Q: What does DFT-PBEsol give for CGaSc2 in #160?
A: The B0 is 92 GPa.

Q: What does HSE03 give for Al2CuRh in #123?
A: The B0 is 167 GPa.

Q: What does DFT-HSE06 give for Bi4La3Y in #65?
A: The B0 is 53 GPa.

Q: What does DFT-PBEsol give for Mn3Pb in #194?
A: The B0 is 133 GPa.

Q: What does MACE-MPA-0 (machine-learned potential) give for AuOSeY in #67?
A: The B0 is 66 GPa.

Q: What does SevenNet-l3i5 (machine-learned potential) give for IrSrZn2 in #160?
A: The B0 is 64 GPa.

Q: What does DFT-PBEsol give for Al4AsGa2P5 in #156?
A: The B0 is 83 GPa.

Task: estimate the Stillinger-Weber (force field) result for CdHg2Zn2Se5 in R3m.
Answer: B0 58 GPa